According to collision-limit rate theory on ωB97M-V//ωB97X-D3(BJ), the metathesis reaction HfI4 + Ga(CH3)3 → Hf(CH3)I3 + Ga(CH3)2I in the gas phase (remark: not checked against measurements; no saddle was found, and the real rate may be far lower) has a log10 P_rxn per collision (upper limit, 100 °C, high-P limit) of -0.4, a log10 P_rxn per collision (upper limit, 200 °C, high-P limit) of -0.2, a log10 P_rxn per collision (upper limit, 300 °C, high-P limit) of -0.1 and a log10 P_rxn per collision (upper limit, 400 °C, high-P limit) of -0.1.